formula, system, functional, Bader charge of O (ground state) [e], "Bader charge of O (with the core hole, counting its charge) [e]", adsorbate's gain of Bader electrons with the core hole (which overstates the charge transfer)
bare Ru(0001) slab, "O atom (bonded to C and Hf) of intact adsorbed Hf(OiPr)4, θ = 0.63 nm⁻²", r2SCAN on r2SCAN+rVV10 geometries, -1.22, -0.72, 0.60